DFT results

rhombohedral Y2Sc2GaN5 (No. 160) was studied in PET-OMat-S (machine-learned potential), where its G_Hill equals 71.04 GPa, its isotropic Young's modulus in the Voigt–Reuss–Hill (VRH) scheme equals 187.6 GPa, its C11 equals 316.1 GPa, its C12 equals 128.3 GPa, its C13 equals 80.94 GPa and its C33 equals 353.5 GPa.
trigonal MnVSb2 (No. 164) was studied in SevenNet-0 (machine-learned potential), where its G_Hill equals 23.34 GPa, its isotropic Young's modulus in the Voigt–Reuss–Hill (VRH) scheme equals 64.24 GPa, its C11 equals 100.4 GPa, its C12 equals 82.55 GPa, its C13 equals 75.03 GPa and its C33 equals 110.9 GPa.
Within MACE-MPA-0 (machine-learned potential), trigonal YAgOTe (No. 156) (remark: doubtful: it relaxed to a cell whose proportions differ from the given one's by over 8%) is found to have a G_Hill of 10.16 GPa, an isotropic Young's modulus in the Voigt–Reuss–Hill (VRH) scheme of 28.73 GPa, a C11 of 84.17 GPa, a C12 of 63.22 GPa, a C13 of 41.14 GPa and a C33 of 63.16 GPa.
tetragonal FeCoPd (No. 107) was studied in MACE-MPA-0 (machine-learned potential) (remark: doubtful: it relaxed to a cell whose proportions differ from the given one's by over 8%), where its G_Hill equals 57.44 GPa, its isotropic Young's modulus in the Voigt–Reuss–Hill (VRH) scheme equals 153.2 GPa, its C11 equals 243.6 GPa, its C12 equals 59.92 GPa, its C13 equals 148.1 GPa and its C33 equals 200.2 GPa.
Within DFT-PBE, cubic ordered In0.75Ga0.25Sb (No. 215) (remark: doubtful) is found to have a G_Hill of 14.84 GPa, an isotropic Young's modulus in the Voigt–Reuss–Hill (VRH) scheme of 39.42 GPa, a C11 of 53.48 GPa, a C12 of 30.78 GPa, a C44 of 17.75 GPa and a Voigt-Reuss-Hill Poisson ratio ν_VRH of 0.329.
rhombohedral ordered Sn0.2Si0.8C (No. 160) was studied in PET-MAD-S 1.6 (machine-learned potential), where its G_Hill equals 147.8 GPa, its isotropic Young's modulus in the Voigt–Reuss–Hill (VRH) scheme equals 353.3 GPa, its C11 equals 418.9 GPa, its C12 equals 94.01 GPa, its C13 equals 59.01 GPa and its C33 equals 479.3 GPa.
Within MACE-MPA-0 (machine-learned potential), rhombohedral ordered Cd0.5Zn0.5GeO3 (No. 146) is found to have a G_Hill of 42.85 GPa, an isotropic Young's modulus in the Voigt–Reuss–Hill (VRH) scheme of 112.1 GPa, a C11 of 277.8 GPa, a C12 of 116.2 GPa, a C13 of 28.91 GPa and a C33 of 106.3 GPa.
monoclinic SnSi2Ge3 (No. 8) was studied in DFT-PBE, where its G_Hill equals 43.70 GPa and its isotropic Young's modulus in the Voigt–Reuss–Hill (VRH) scheme equals 105.8 GPa.
Within PET-OMAD-S (machine-learned potential), trigonal Ga2Al3BSb6 (No. 156) is found to have a G_Hill of 28.88 GPa, an isotropic Young's modulus in the Voigt–Reuss–Hill (VRH) scheme of 73.44 GPa, a C11 of 90.99 GPa, a C12 of 36.27 GPa, a C13 of 26.88 GPa and a C33 of 121.2 GPa.
Within SevenNet-0 (machine-learned potential), trigonal Mg6Se5Te (No. 156) is found to have a G_Hill of 16.90 GPa, an isotropic Young's modulus in the Voigt–Reuss–Hill (VRH) scheme of 44.82 GPa, a C11 of 68.43 GPa, a C12 of 34.08 GPa, a C13 of 28.08 GPa and a C33 of 69.19 GPa.
Within MACE-MPA-0+D3(BJ) (machine-learned potential), tetragonal Hf2ZrSnS8 (No. 121) (remark: doubtful: the cell is unstable against strain in DFT) is found to have a G_Hill of 13.36 GPa, an isotropic Young's modulus in the Voigt–Reuss–Hill (VRH) scheme of 38.45 GPa, a C11 of 161.4 GPa, a C12 of 85.23 GPa, a C13 of 71.63 GPa and a C33 of 166.7 GPa.
Within PBE+D3(BJ), 1T-HfS2 (P-3m1) is found to have a G_Hill of 29.03 GPa, an isotropic Young's modulus in the Voigt–Reuss–Hill (VRH) scheme of 70.22 GPa, a C11 of 147.1 GPa, a C12 of 27.27 GPa and a C13 of 8.42 GPa.
Within PET-OMat-S (machine-learned potential), cubic MnTe2 (No. 227) is found to have a G_Hill of 7.90 GPa, an isotropic Young's modulus in the Voigt–Reuss–Hill (VRH) scheme of 20.33 GPa, a C11 of 31.47 GPa, a C12 of 7.99 GPa and a C44 of 6.03 GPa.
trigonal ordered In0.5Ga0.5Sb (No. 156) was studied in SevenNet-l3i5 (machine-learned potential), where its G_Hill equals 14.42 GPa, its isotropic Young's modulus in the Voigt–Reuss–Hill (VRH) scheme equals 37.99 GPa, its C11 equals 57.52 GPa, its C12 equals 27.40 GPa, its C13 equals 21.31 GPa and its C33 equals 56.62 GPa.
Within PET-MAD-S 1.6+D3(BJ) (machine-learned potential), cubic PbGeSi4N8 (No. 216) is found to have a G_Hill of 156.8 GPa, an isotropic Young's modulus in the Voigt–Reuss–Hill (VRH) scheme of 389.6 GPa, a C11 of 372.7 GPa, a C12 of 191.2 GPa, a C44 of 226.2 GPa and a Voigt-Reuss-Hill Poisson ratio ν_VRH of 0.242.
rhombohedral WSiC2 (No. 160) was studied in PET-OMat-S (machine-learned potential), where its G_Hill equals 78.91 GPa, its isotropic Young's modulus in the Voigt–Reuss–Hill (VRH) scheme equals 211.1 GPa, its C11 equals 336.8 GPa, its C12 equals 166.8 GPa, its C13 equals 121.0 GPa and its C33 equals 460.8 GPa.
Within rVV10, litharge-type SnO is found to have a G_Hill of 22.22 GPa, an isotropic Young's modulus in the Voigt–Reuss–Hill (VRH) scheme of 56.11 GPa, a C11 of 89.74 GPa, a C12 of 80.42 GPa, a C13 of 16.39 GPa and a C33 of 33.25 GPa.
HfVNi2 (P4/mmm) was studied in SevenNet-l3i5 (machine-learned potential), where its G_Hill equals 25.69 GPa, its isotropic Young's modulus in the Voigt–Reuss–Hill (VRH) scheme equals 73.63 GPa, its C11 equals 189.3 GPa, its C12 equals 162.5 GPa, its C13 equals 191.7 GPa and its C33 equals 275.0 GPa.
monoclinic ordered Ge0.25Sn0.75O2 (No. 12) was studied in MACE-MPA-0 (machine-learned potential), where its G_Hill equals 93.10 GPa, its isotropic Young's modulus in the Voigt–Reuss–Hill (VRH) scheme equals 238.6 GPa, its Voigt-Reuss-Hill Poisson ratio ν_VRH equals 0.281, its aggregate compressional wave velocity V_P equals 6.844 km/s, its transverse sound velocity v_t of the polycrystalline aggregate equals 3.777 km/s and its elastic Debye temperature θ_D equals 550.3 K.
Within SevenNet-l3i5 (machine-learned potential), LaSi2TaO8 (I-4m2) is found to have a G_Hill of 61.39 GPa, an isotropic Young's modulus in the Voigt–Reuss–Hill (VRH) scheme of 164.6 GPa, a C11 of 302.9 GPa, a C12 of 50.00 GPa, a C13 of 118.6 GPa and a C33 of 407.9 GPa.
Pb4Se3S (Pm-3m) was studied in DFT-PBE, where its G_Hill equals 27.06 GPa, its isotropic Young's modulus in the Voigt–Reuss–Hill (VRH) scheme equals 68.24 GPa, its C11 equals 114.5 GPa, its C12 equals 14.15 GPa and its C44 equals 17.43 GPa.
DyYN2 (P4/mmm) was studied in MACE-MPA-0 (machine-learned potential), where its G_Hill equals 119.9 GPa, its isotropic Young's modulus in the Voigt–Reuss–Hill (VRH) scheme equals 287.9 GPa, its C11 equals 320.5 GPa, its C12 equals 76.21 GPa, its C13 equals 82.75 GPa and its C33 equals 316.3 GPa.
Hg2SSe (Cm) was studied in PET-OMAD-S (machine-learned potential), where its G_Hill equals 12.87 GPa and its isotropic Young's modulus in the Voigt–Reuss–Hill (VRH) scheme equals 35.70 GPa.
rhombohedral ordered In0.5Al0.5P0.5Sb0.5 (No. 160) (in the InGaPSb lattice) was studied in PET-OMat-S (machine-learned potential), where its G_Hill equals 29.23 GPa, its isotropic Young's modulus in the Voigt–Reuss–Hill (VRH) scheme equals 74.13 GPa, its C11 equals 98.32 GPa, its C12 equals 34.43 GPa, its C13 equals 26.41 GPa and its C33 equals 108.2 GPa.
Mn2HgTe3 (Imm2) was studied in PET-OMat-S (machine-learned potential) (remark: not the ground state), where its G_Hill equals 12.79 GPa, its isotropic Young's modulus in the Voigt–Reuss–Hill (VRH) scheme equals 34.17 GPa, its Voigt-Reuss-Hill Poisson ratio ν_VRH equals 0.336, its aggregate compressional wave velocity V_P equals 3.001 km/s, its transverse sound velocity v_t of the polycrystalline aggregate equals 1.492 km/s and its elastic Debye temperature θ_D equals 154.8 K.
ReO3-type MoO3 (No. 221) (in the OsO3 lattice) was studied in DFT (LDA), where its G_Hill equals 128.1 GPa, its isotropic Young's modulus in the Voigt–Reuss–Hill (VRH) scheme equals 335.7 GPa, its C11 equals 738.8 GPa, its C12 equals 73.32 GPa, its C44 equals 58.88 GPa and its Voigt-Reuss-Hill Poisson ratio ν_VRH equals 0.310.
monoclinic Ga3PAsSb (No. 8) was studied in PET-OMat-S+D3(BJ) (machine-learned potential), where its G_Hill equals 37.09 GPa, its isotropic Young's modulus in the Voigt–Reuss–Hill (VRH) scheme equals 93.10 GPa, its Voigt-Reuss-Hill Poisson ratio ν_VRH equals 0.255, its empirical Vickers hardness estimate equals 5.601 GPa, its aggregate compressional wave velocity V_P equals 4.709 km/s and its transverse sound velocity v_t of the polycrystalline aggregate equals 2.700 km/s.
hexagonal Ta2Nb2TiWN6 (No. 174) was studied in PET-OMat-S (machine-learned potential), where its G_Hill equals 156.0 GPa, its isotropic Young's modulus in the Voigt–Reuss–Hill (VRH) scheme equals 395.0 GPa, its C11 equals 468.8 GPa, its C12 equals 211.9 GPa, its C13 equals 149.6 GPa and its C33 equals 571.3 GPa.
orthorhombic In2B3As5 (No. 44) was studied in PET-OMAD-S (machine-learned potential), where its G_Hill equals 50.51 GPa, its isotropic Young's modulus in the Voigt–Reuss–Hill (VRH) scheme equals 127.4 GPa, its Voigt-Reuss-Hill Poisson ratio ν_VRH equals 0.261, its empirical Vickers hardness estimate equals 7.626 GPa, its aggregate compressional wave velocity V_P equals 5.216 km/s and its transverse sound velocity v_t of the polycrystalline aggregate equals 2.967 km/s.
InGaAlAs3 (Cm) was studied in PET-OMat-S+D3(BJ) (machine-learned potential), where its G_Hill equals 32.32 GPa and its isotropic Young's modulus in the Voigt–Reuss–Hill (VRH) scheme equals 82.85 GPa.
tetragonal ordered Rb1.5K1.5AgO (No. 115) was studied in DFT-PBE, where its G_Hill equals 9.68 GPa, its isotropic Young's modulus in the Voigt–Reuss–Hill (VRH) scheme equals 24.00 GPa, its C11 equals 31.85 GPa, its C12 equals 7.15 GPa and its C13 equals 7.10 GPa.
Within SevenNet-l3i5 (machine-learned potential), cubic ZrIr4Al (No. 216) is found to have a G_Hill of 55.79 GPa, an isotropic Young's modulus in the Voigt–Reuss–Hill (VRH) scheme of 156.5 GPa, a C11 of 303.5 GPa, a C12 of 250.5 GPa and a C44 of 91.34 GPa.